gaseous CoF2Cl, name: chlorodifluorocobalt / ωB97X-D3(BJ) / Co-F distance (center to ligand) 1.722 Å / Co-Cl distance 2.084 Å / Cl-Co-F angle 119 degrees / F-Co-F angle 122 degrees
gaseous CoF3⁺, sextet, cation of: cobalt trifluoride / ωB97X-D3(BJ) (remark: a ground state's spin is unsure) / Co-F distance (center to ligand) 1.681 Å / F-Co-F angle 120 degrees